Computed values

Compound; Space group; Method; E_form [eV atom⁻¹]
K₃BrI₂; Imm2, #44; PBEsol; -1.58